{"formula": "ordered Zr₅Al₀.₅Ga₀.₅Sn₃", "sg": "P-31m", "xc": "MS2", "remark": "doubtful: it includes the strain energy of another functional's geometry", "mixing energy relative to Zr₅AlSn₃ and Zr₅GaSn₃ in the P63/mcm structure [meV per atom]": 0.989}